When RuFeMn₄Ti₆ in I4/mmm is calculated with DFT (r2SCAN) (remark: doubtful), the mixing enthalpy with respect to P4/mmm Ti₃Mn₂Fe and P4/mmm Ti₃Mn₂Ru is 4.491 meV/atom, the Hill-averaged Poisson ratio is 0.160, the polycrystalline longitudinal elastic wave velocity v_l is 5.467 km/s, the transverse elastic wave velocity in the polycrystal is 3.479 km/s and the Debye temperature from elastic constants is 475.3 K.